Simulation summary

[r²SCAN+rVV10 with HSE06 band edges] Mo(110) on Ca-ended CaTiO3(010) (orthorhombic perovskite structure): n-SBH = 0.344 eV
[DFT (r2SCAN)] cubic MnO3Sr [Pm-3m, #221]: volumetric mass density = 5.81 g/cm3, E_hull (compound itself excluded from the hull) = 38 meV per atom, E_coh = 5.30 eV per atom
[r²SCAN+rVV10] orthorhombic AlInN2 (010) [wurtzite (10-10)] with a bcc molybdenum (100) overlayer: d_min (film–substrate) = 2.03 angstrom, interface dipole (ID) = -0.228 eV
[HSE06 with spin–orbit coupling] Ge/Si0.25Ge0.75 on Si(001): CBO (Si0.25Ge0.75 relative to Ge) = -0.117 eV, VBO (Ge relative to Si0.25Ge0.75) = 0.270 eV, calculated band gap Eg of Ge = 0.455 eV, calculated band gap Eg of Si0.25Ge0.75 = 0.608 eV
[r²SCAN+rVV10 with HSE06 band edges] fcc aluminum (100)/cubic cesium lead chloride (100), fit 3 (remark: this method failed a lab check: a barrier's change between two metals on one substrate): p-SBH = 0.893 eV
[r²SCAN+rVV10 with HSE06 band edges] P-6m2 InSe(0001) on P-3m1 CaMg2N2(0001): VBO (InSe relative to CaMg2N2) = -0.785 eV, CBO (InSe relative to CaMg2N2) = -2.99 eV
[DFT (r2SCAN)] yttrium antimonide on a gallium antimonide (100) substrate: interface energy = 0.522 J m-2
[r²SCAN+rVV10 with HSE06 band edges] hexagonal tungsten mononitride (10-10)/tetragonal manganese dioxide (100) (remark: this method failed a lab check: a barrier's change between two metals on one substrate): n-SBH = 0.231 eV, p-SBH = 1.54 eV